HSE06 predicts that an interfacial N dangling bond backed by three Ga, with Cl added, in Si3N4 on the polar faces of Al0.25Ga0.75N (depth 1.0 Å in the Al0.25Ga0.75N, N-polar (000-1) face against Si3N4, interface 2) (remark: one site in one model; the site was built around H, so may be tight; a lower structure may be missing; the passivant also bonds to other atoms; not checked against measurements) has an energy change upon passivation, with atoms supplied by or released as Cl2 molecules and the Fermi energy at the center of the Al0.25Ga0.75N bandgap (negative when exothermic) of 1.22 eV and a passivation reaction energy (negative if exothermic) from HCl, releasing 1/2 H2, Fermi level at mid-gap of Al0.25Ga0.75N of 2.20 eV.

HISS predicts that the Si dangling bond backed by N_2O, with added Cl, in the interface region of Si2N2O on a Si(001) substrate (a-Si2N2O side of interface 1, d = 3.5 Å) (remark: one site in one model; the site was built around H, so may be tight; a lower structure may be missing; not checked against measurements) has a passivation reaction energy ΔEr (products minus reactants, Cl2 molecules as the atom reservoir, EF at mid-gap of Si) of -2.41 eV and a defect passivation energy with HCl as the reactant and 1/2 H2 as the byproduct (Fermi energy at the center of the silicon bandgap, negative if exothermic) of -1.40 eV.

HSE06 predicts that a C dangling bond (backed by three Si, a C adatom over a second-layer C) with added Cl near the interface of SiO2 on the polar faces of 4H-SiC (0.4 Å from interface 1 on the amorphous SiO2 side, Si-face (0001) 4H-SiC/SiO2 interface) (remark: one site in one model; the site was built around H, so may be tight; a lower structure may be missing; not checked against measurements) has a passivation reaction energy Er w.r.t. Cl2 molecules, with the Fermi energy at the centre of the 4H-SiC band gap (negative values exothermic) of -0.63 eV and a reaction energy of passivation by HCl with 1/2 H2 released (negative if exothermic), EF at mid-gap of 4H-SiC of 0.35 eV.